Simulation summary

Task: estimate the PET-OMat-S (machine-learned potential) result for monoclinic Ti₃Hf₂B₂C₃ (Cm).
Answer: Voigt–Reuss–Hill shear modulus 123.2 GPa and Hill-averaged Young's modulus 309.2 GPa

Task: estimate the DFT (PBEsol) result for rhombohedral hafnium zirconium oxide HfZrO₄ (R3̄m) (under 8 GPa).
Answer: volumetric strain -2.846 %

Q: What does HSE06@PBE give for rhombohedral cesium mercury cadmium telluride Cs₄HgCdTe₂ (R3̄m) ((0001) biaxial strain, ε_∥ = +2%, ε_⊥ = 0) (remark: doubtful: the k-points may have missed a band edge, or a crossing of bands)?
A: The calculated electronic band gap is 2.27 eV.

Task: estimate the MACE-MPA-0 (machine-learned potential) result for CsGeCl3 (R3m).
Answer: B_0 9 GPa

Q: What does r2SCAN meta-GGA give for trigonal indium gallium nitride In₂GaN₃ (P3m1)?
A: The Debye temperature derived from elastic moduli is 426.8 K.

Task: estimate the optB88-vdW result for tetragonal GaTlSeTe (P4mm) (remark: doubtful: it includes the strain energy of another functional's geometry).
Answer: E_form -0.10 eV per atom

Q: What does PBE+D3(BJ) give for tetragonal NaSb₂NbO₆ (P4mm) (under 2 GPa)?
A: The hole effective mass m_h* harmonically averaged over directions is 1.049 m_0.

Task: estimate the PW91 result for Fe2CoPdNi4 (Pmmm).
Answer: electronic density of states near the Fermi level (within about 0.2 eV) 0.620 states/eV per atom, spin polarisation of the electronic states near the Fermi level -51.37 % and maximum local spin moment 2.853 μB